First-principles data

Ti$_3$WC$_4$ (space group P6$_3$/mmc), temperature: 300 by Boltzmann equation in PET-MAD, on a structure that the potential relaxed and DFT didn't (remark: without scattering by electrons; metallic, and in good metals electrons carry most of the heat; the lattice part leaves out scattering by electrons, so may be too high) → average κ$_L$ at 300 K (MLIP, BTE) 21.73 W/(m K), average isotopically pure lattice thermal conductivity at 300 K (BTE, machine-learning potential) 23.99 W/(m K)